First-principles data

crystal  case  functional  zero point energy (ZPE) [eV]  lowest harmonic frequency [1/cm]  highest vibrational frequency in the harmonic approximation [1/cm]
gaseous CH2FCH2F  name: 1,2-difluoroethane  ωB97X-D3(BJ)  1.674  148  3137